Simulation summary

Calculations on the Ga(As)–Ga(As) pair in GaAs (charge +1, spin 1/2, about Cs symmetry, nucleus: Ga with 5 Ga at 2.38 to 2.91 Å, part of the defect, 2.91 Å from the atom with the most spin) with DFT-HSE06 (remark: the ground state is unsure; the isotropic part lacks core polarization) yield a ⁶⁹Ga isotropic hyperfine coupling of 1.68 MHz and an axial hyperfine coupling constant b of ⁶⁹Ga (with A∥ = a + 2b) of -3.85 MHz.
Calculations on a Cl atom (bonded to Hf of the surface; accepting an H bond from O) of reacted SiMe2Cl2 (split into C2H6ClSi (on Hf and O) and Cl (on Hf)) on hydroxylated (-111) surface of monoclinic HfO2 with 2.3 terminal and 2.3 bridging OH groups per nm² (adsorbed at a surface density of 0.76 × 10¹⁴ per cm²) with HSE06 ΔSCF on r2SCAN+rVV10 geometries (remark: its lab check passed, but had no case like this; other products may be lower) yield a Cl 2p3/2 BE (vs. E_vac of the adsorbate-free surface, one-point calibration to experiment) of 202.90 eV.
Calculations on an adlayer of SiF on Ir(100) (1.19 nm² cell) with r2SCAN+rVV10//rev-vdW-DF2 yield a ΔE_f per adsorbate at θ = 0.8 nm⁻² (ref. HF(g), SiH4(g), H2(g)) of -4.55 eV, a ΔE_f per adsorbate at θ = 5.0 nm⁻² (ref. HF(g), SiH4(g), H2(g)) of -4.66 eV, a ΔE_f per adsorbate at θ = 7.6 nm⁻² (ref. HF(g), SiH4(g), H2(g)) of -4.51 eV, a ΔE_f per adsorbate at θ = 8.4 nm⁻² (ref. HF(g), SiH4(g), H2(g)) of -4.35 eV, a ΔE_f per adsorbate at θ = 10.1 nm⁻² (ref. HF(g), SiH4(g), H2(g)) of -4.08 eV and a ΔE_f per adsorbate at θ = 10.9 nm⁻² (ref. HF(g), SiH4(g), H2(g)) of -3.89 eV.
With rev-vdW-DF2, we obtain for an ordered monolayer of the carboxylic acid C19H38O2 (R-COOH → RCOO* + ½ H2, R = octadecyl) on unmodified platinum (111) (grafting density 4.28 molecules/nm², 2 per simulation cell) (remark: this kind of calculation missed its lab check; such tilts were far too large) an average tilt of the tails away from the perpendicular to the surface of 42.5 degrees.
Calculations on the B(Si)–Hf(Si) pair in alpha-quartz SiO2 (charge 0, spin 1/2, about C1 symmetry, nucleus: O with 1 B at 1.48 Å and 1 Hf at 2.03 Å, with the most spin) with DFT-HSE06 yield a ¹⁷O principal hyperfine coupling constant (smallest in magnitude) of 32.8 MHz, a principal component of A(¹⁷O) with the second-largest magnitude of 33.3 MHz, an oxygen-17 hyperfine interaction tensor eigenvalue farthest from zero of -237 MHz and a core-polarization contribution to the ¹⁷O isotropic hyperfine coupling constant of 76.1 MHz.
With DFT-HSE06, we obtain for vanadium incorporated on the Si sublattice in sinoite (Si2N2O) (charge -1, spin 1, about C1 symmetry, nucleus: V with 1 O at 1.81 Å and 3 N at 1.92 to 1.95 Å, part of the defect and with the most spin) a site spin magnetisation (Voronoi-cell integration) of 1.828 electrons, a N_s↑ − N_s↓ in the atom's PAW sphere of 0.013 electrons, a net p-electron spin within the atom's projector augmented-wave sphere of 0.011 electrons and a d contribution to the site's PAW-sphere spin magnetisation of 1.794 electrons.
Calculations on an O atom (bonded to 1 In and 2 Zn; to 1 In and 3 Zn without the defect; 3.62 Å from the defect) at an O vacancy (charge +2; the missing O was bonded to 4 Zn; nearest metals Zn at 1.5 Å, Zn at 1.9 Å, Zn at 2.8 Å, Zn at 2.9 Å and Zn at 3.0 Å) in amorphous In-Zn oxide (In:Zn = 1:3) with DFT-r2SCAN (remark: not checked against measurements; a learned potential made the glass; includes a lasting rearrangement of the glass; without the cell's charged background, about 0.2 eV higher per unit of positive charge; with the core hole its sign may differ) yield an O 1s binding energy shift in the initial-state approximation, relative to the O mean in the pristine film of -0.50 eV and an initial-state contribution to the O 1s binding energy shift, referenced to the same atom with no defect present of 0.05 eV.
Calculations on B on Si's site with added H near the HfO2/SiO2/Si0.75Ge0.25(001) interface, with Si0.75Ge0.25 strained to Si (0.0 Å from interface 1 into the Si0.75Ge0.25, whose upper (001) face abuts SiO2) with HISS (remark: one site in one model; one charge is only metastable; the same calculation in HSE06 missed its lab check) yield a (0/-2) charge transition level above the VBM of Si0.75Ge0.25 of 1.99 eV.
With r2SCAN on HSE06 geometries, we obtain for interstitial W in α-Al2O3 (R-3c) (charge +2, spin 1, about S6 symmetry, nucleus: O with 4 Al at 1.86 to 1.97 Å, 4.26 Å from the atom with the most spin, mean of 6 alike) a ¹⁷O quadrupolar coupling constant C_Q of 2.11 MHz and a site spin magnetisation (Voronoi-cell integration) of 0.002 electrons.
With HISS, we obtain for Au on Zr's site in monoclinic ZrO2 (P21/c) (net spin 1 μB at charge -2 and 0 μB at charge -3, in a metastable form at charge -3) (remark: such values missed their lab check) a vertical optical emission energy, conduction band to defect, charge -2 before capture of 0.34 eV and an E_abs for electron photoemission to the conduction band from q = -3 (vertical) of 3.37 eV.
With DFT-r2SCAN, we obtain for an O atom (bonded to 1 In, 1 Ga and 1 Zn; 3.04 Å from the defect) at an O vacancy holding one H (charge +1; as H on metal; the missing O was bonded to 1 In and 2 Ga; nearest metals Ga at 1.9 Å, In at 2.1 Å, Ga at 2.4 Å, Zn at 2.8 Å and In at 3.6 Å) in amorphous In-Ga-Zn oxide (In:Ga:Zn = 1:2:1) (remark: not checked against measurements; a learned potential made the glass; without the cell's charged background, about 0.2 eV higher per unit of positive charge; with the core hole its sign may differ) an O 1s binding energy shift in the initial-state approximation, relative to the O mean in the pristine film of 0.13 eV and an initial-state contribution to the O 1s binding energy shift, referenced to the same atom with no defect present of 0.53 eV.
Calculations on the transition state of the gas-phase addition Mo((CH3)3CN)2Cl2 + HCl → Mo((CH3)3CNH)((CH3)3CN)Cl3 (on the S = 0 spin surface) with ωB97X-D3(BJ) yield a magnitude of the imaginary vibrational frequency of 1142 cm^-1 and a total Hirshfeld charge of the reactant 1 fragment of 0.17 e.